First-principles data

r2SCAN on HSE06 geometries predicts that a Vac_O center in wurtzite zinc monoxide (charge +1, spin 1/2, about C3v symmetry, nucleus: Zn with 4 O at 1.96 to 2.01 Å, 5.26 Å from the atom with the most spin, mean of 3 alike) (remark: this charge is never the stable one; the isotropic part lacks core polarization) has an isotropic part of the zinc-67 hyperfine coupling of 2.12 MHz and a ⁶⁷Zn dipolar hyperfine coupling T (A∥ = a_iso + 2T) of 0.31 MHz.
PBEsol on HSE06 geometries gives N_O–Vac_In in indium gallium zinc oxide (space group P2/m) (Ga and Zn ordered in rows, charge 0, spin 1, on the In site with 6 O at a mean 2.19 Å and the O site with 1 Ga and 3 In at a mean 2.15 Å, about C1 symmetry, nucleus: Zn with 4 O at 1.94 to 2.19 Å and 1 N at 2.13 Å, 2.13 Å from the atom with the most spin) (remark: the isotropic part lacks core polarization) an isotropic part of the zinc-67 hyperfine coupling of 28.6 MHz and a ⁶⁷Zn dipolar hyperfine coupling T (A∥ = a_iso + 2T) of 3.45 MHz.
HSE06 predicts that interstitial Zn in diamond cubic Si (space group Fd-3m) (charge +1, spin 1/2, about Td symmetry, nucleus: Zn with 10 Si at 2.47 to 2.77 Å, part of the defect and with the most spin) (remark: probably depends on the cell's size; the isotropic part lacks core polarization) has an isotropic part of the zinc-67 hyperfine coupling of 727 MHz and a ⁶⁷Zn dipolar hyperfine coupling T (A∥ = a_iso + 2T) of 0.00 MHz.